Calculations on Sn2STe (P4/mmm) with DFT (PBE) yield a mass density of 5.658 g cm⁻³, a ⟨d<sub>NN</sub>⟩ of 3.076 Å, a lattice constant a of 4.350 Å, a c-axis length of 6.159 Å and a ⟨d⟩ from the Sn site to its 6 NNs of 3.077 Å.
Experimentally, CO2 (solid, Pa-3) has a density of 1.6 g/cm³ (solid CO2, low temperature). With DFT-LDA, we obtain for CO<sub>2</sub> (No. 180) a mass density of 3.093 g cm⁻³, a ⟨d<sub>NN</sub>⟩ of 1.376 Å, a lattice constant a of 4.213 Å, a c-axis length of 4.611 Å and a minimum distance from C to any other atom of 1.376 Å.
With DFT (r2SCAN), we obtain for CaAl2HfO6 (P4/mmm) a mass density of 6.347 g cm⁻³, a ⟨d<sub>NN</sub>⟩ of 1.959 Å, a lattice constant a of 3.632 Å, a c-axis length of 7.308 Å and a ⟨d⟩ from the Ca site to its 12 NNs of 2.680 Å.
With DFT (PBEsol), we obtain for Ga<sub>5</sub>N<sub>4</sub>Sb (No. 119) a mass density of 6.114 g cm⁻³, a ⟨d<sub>NN</sub>⟩ of 2.057 Å, a lattice constant a of 3.161 Å, a c-axis length of 28.62 Å and a ⟨d⟩ from the N site to its 4 NNs of 1.950 Å.
Calculations on SbB<sub>7</sub>N<sub>8</sub> (No. 38) with rev-vdW-DF2 yield a mass density of 3.182 g cm⁻³, a ⟨d<sub>NN</sub>⟩ of 1.488 Å, a lattice constant a of 2.582 Å, a unit-cell parameter b of 13.11 Å, a c-axis length of 9.542 Å and a ⟨d⟩ from the Sb site to its 3 NNs of 2.005 Å.
Calculations on ScGeSbS<sub>4</sub> (No. 67) with DFT (PBE) yield a mass density of 3.924 g cm⁻³, a ⟨d<sub>NN</sub>⟩ of 2.648 Å, a lattice constant a of 7.559 Å, a unit-cell parameter b of 10.65 Å, a c-axis length of 7.726 Å and a S-site bond distance averaged over the first neighbor shell of 2.694 Å.
Calculations on MgHgS<sub>2</sub> (No. 186) with DFT (PBEsol) yield a mass density of 5.000 g cm⁻³, a ⟨d<sub>NN</sub>⟩ of 2.477 Å, a lattice constant a of 4.092 Å, a c-axis length of 13.24 Å and a ⟨d⟩ from the Mg site to its 4 NNs of 2.462 Å.
With PBE+D3(BJ), we obtain for SnVSe<sub>4</sub> (No. 164) (AFM, alternating (10-10) planes) a mass density of 6.029 g cm⁻³ and a ⟨d<sub>NN</sub>⟩ of 2.606 Å.
When HfS2 (hexagonal, P-3m1) is measured, the density is 6.03 g/cm³ (theoretical density). Calculations on HfS<sub>2</sub> (No. 14) with DFT (PBE) yield a mass density of 6.551 g cm⁻³, a ⟨d<sub>NN</sub>⟩ of 2.540 Å, a lattice constant a of 6.135 Å, a unit-cell parameter b of 6.364 Å, a c-axis length of 6.390 Å and a cell angle beta (conventional cell) of 99.60 °.
With DFT (PBEsol), we obtain for AlGaN<sub>2</sub> (No. 166) a mass density of 5.849 g cm⁻³, a ⟨d<sub>NN</sub>⟩ of 2.055 Å, a lattice constant a of 2.925 Å, a c-axis length of 14.33 Å and a ⟨d⟩ from the Al site to its 6 NNs of 2.040 Å.
Calculations on Pb2ZrSnO6 (P4mm) with DFT (PBE) yield a mass density of 8.198 g cm⁻³, a ⟨d<sub>NN</sub>⟩ of 2.162 Å, a lattice constant a of 4.170 Å and a Sn-site bond distance averaged over the first neighbor shell of 2.006 Å.
In the lab, CuO (tenorite, C2/c) shows a density of 6.509 g/cm³ (299 K, X-ray density). Calculations on CuO (No. 129) with r²SCAN+rVV10 yield a mass density of 5.808 g cm⁻³, a ⟨d<sub>NN</sub>⟩ of 1.929 Å, a lattice constant a of 3.817 Å, a c-axis length of 3.123 Å and a ⟨d⟩ from the Cu site to its 4 NNs of 1.929 Å.